First-principles data

According to r2SCAN meta-GGA, NiGeF6 (R-3) has a magnetization M of 0.00 μ_B/atom.
According to r2SCAN meta-GGA, tetragonal Cr5B3 (I4/mcm, #140) has a magnetization M of 0.00 μ_B/atom.
According to r²SCAN+U, tetragonal TiCrSbO6 (P4_2nm, #102) has a magnetization M of 0.00 μ_B/atom.
According to HSE06 hybrid DFT, triclinic PbTe7S8O32 (P1, #1) has a magnetization M of 0.00 μ_B/atom.
At the GGA-PBEsol level, Zr2TaGe2 (P4/mbm) shows a magnetization M of 0.00 μ_B/atom.
At the r²SCANh level, triclinic ThZn12Si5O24 (P1, #1) shows a magnetization M of 0.00 μ_B/atom.
According to r2SCAN meta-GGA, tetragonal GaZn2CuTe4 (I-4, #82) has a magnetization M of 0.00 μ_B/atom.
According to r²SCAN+rVV10, cubic Pd2Zr4O (Fd-3m, #227) (remark: the magnetic order is undecided) has a magnetization M of 0.12 μ_B/atom.
At the r2SCAN meta-GGA level, rhombohedral Ru4Co3 (R-3m, #166) shows a magnetization M of 1.70 μ_B/atom.
According to r²SCAN+rVV10, trigonal Ta3Sr2NaO9 (P-3m1, #164) has a magnetization M of 0.00 μ_B/atom.
According to r2SCAN meta-GGA, rhombohedral Ca2NF (calcium nitride fluoride) (R-3m, #166) has a magnetization M of 0.00 μ_B/atom.
At the r2SCAN meta-GGA level, orthorhombic GaAg2Ca (Pnma, #62) shows a magnetization M of 0.00 μ_B/atom.
According to r2SCAN meta-GGA, orthorhombic Ga2Ir2Ca3 (Pbcm, #57) has a magnetization M of 0.00 μ_B/atom.
At the r²SCAN+U+rVV10 level, monoclinic MoInO3 (P2_1/m, #11) shows a magnetization M of 0.00 μ_B/atom.
At the r2SCAN meta-GGA level, tetragonal SnCaSe2 (I4_1/amd, #141) shows a magnetization M of 0.00 μ_B/atom.
According to r2SCAN meta-GGA, tetragonal ordered Mg0.2Cd0.8O (I4/m, #87) has a magnetization M of 0.00 μ_B/atom.
According to r2SCAN meta-GGA, Cs2CuNbS4 (Fddd) has a magnetization M of 0.00 μ_B/atom.
According to r²SCANh, tetragonal Al8Cd16Ag7NaS32 (I-42m, #121) has a magnetization M of 0.00 μ_B/atom.
According to HSE06 hybrid DFT, rhombohedral VGa3O7 (R3m, #160) has a magnetization M of 0.00 μ_B/atom.
At the r2SCAN meta-GGA level, trigonal MoLa3Si6O18 (P3, #143) (remark: the magnetic order is undecided) shows a magnetization M of 0.11 μ_B/atom.
At the r2SCAN meta-GGA level, titanium aluminium carbide 312 MAX phase shows a magnetization M of 0.00 μ_B/atom.
According to r²SCAN+rVV10, hexagonal Sc2CS (P6_3/mmc, #194) has a magnetization M of 0.00 μ_B/atom.
At the HSE06 hybrid DFT level, trigonal InBiTe (P-3m1, #164) shows a magnetization M of 0.00 μ_B/atom.
According to r2SCAN meta-GGA, cubic Dy2Sn2O7 (dysprosium stannate) (Fd-3m, #227) (remark: 4f moments left out) has a magnetization M of 0.00 μ_B/atom.